[HSE06 ΔSCF on r2SCAN+rVV10 geometries] a-SiO2 functionalized with OH at 4.1 groups/nm², C atom (bonded to 3 H and O; one of 4 alike) of intact adsorbed Hf(OMe)4, adsorbed at a surface density of 0.69 × 10¹⁴ per cm² (remark: its lab check passed, but had no case like this; one small patch, and a learned potential made the glass; the surface is metastable, as it has a lower form): C 1s binding energy (referenced to the vacuum level of the adsorbate-free surface, calibrated to one measured line) = 291.70 eV
[a collision-limit estimate on CCSD(T)//PBE0-D3(BJ)] the gas-phase reaction AlF3(NH3) → AlF3 + NH3 (remark: not checked against measurements): maximum possible log10 k∞ at 200 °C, k∞ in s⁻¹ = -0.9, maximum possible log10 k∞ at 300 °C, k∞ in s⁻¹ = 2.2, maximum possible log10 k∞ at 400 °C, k∞ in s⁻¹ = 4.4